First-principles data

Crystal & Theory & Mo-O distance (new bond in the first product) [Å] & Mo-O Mayer bond order (new bond in the first product) & Hirshfeld charge on the Mo in the first product [e] & H-Cl distance (new bond in the second product) [Å] & H-Cl Mayer bond order (new bond in the second product) \\
\hline
Mo(OH)$_{2}$Cl$_{2}$ + H$_{2}$O → Mo(OH)$_{3}$Cl + HCl (gas-phase protonolysis) & ωB97X-D3(BJ) & 1.87 & 0.99 & 0.83 & 1.28 & 0.99 \\